Simulation summary

FeMn4 [I4/m], at 8 GPa; GGA-PBEsol; net magnetic moment μ 0.00 Bohr magnetons per atom
Cu2CrGaO4 [C2/m]; AM05+U; net magnetic moment μ 0.00 Bohr magnetons per atom